First-principles data

Within r²SCAN, the (11-20) surface of Sr2ScBiO6 (space group R-3) (8.7 Å film) is found to have an E_surf of 1.2 J/m². ZrTa2Pt2Se10 (zirconium tantalum platinum selenide) (space group P3m1, no. 156) was studied in GGA-PBEsol, where its density of states N(E) averaged over approximately EF ± 0.4 eV equals 0.331 states/eV per atom. A Hg-for-In substitution (Hg_In) (site 3 of 3) in Ba2AuIn4Ge3 (barium gold indium germanide) (space group P-4m2, no. 115) (with 25% mercury) was studied in r2SCAN+SOC, where its density of states N(E) averaged over approximately EF ± 0.4 eV equals 0.380 states/eV per atom. Within r²SCAN, the (010) surface of RaMg2S3 (space group Immm) (7.8 Å film) is found to have an electron affinity (EA) of 2.3 eV. Within PET-OMat-S (machine-learned potential), the (100) surface of Ti6Ni2N (space group C2/m) (5.0 Å film) is found to have an E_surf of 2.1 J/m². Within HSE06+D3, a sheet of ScSCl (space group Pmmn) (2 layers) is found to have a calculated direct gap Eg,dir of 3.227 eV and a hole conductivity effective mass (directional harmonic mean) of 0.448 m_e. The (010) facet of intermetallic CaRhBi (space group Pnma, no. 62) (thickness t = 7.0 Å) was studied in r²SCAN, where its mean nearest-neighbour (NN) spacing equals 2.773 Å, its z_max − z_min of the slab's atomic positions equals 4.957 Å and its shortest interatomic distance equals 2.666 Å. The (10-11) facet of intermetallic V7Co6 (space group R-3m, no. 166) (thickness t = 11.9 Å) was studied in LDA (remark: doubtful: it includes the strain energy of another functional's geometry), where its E_surf equals 3.5 J/m².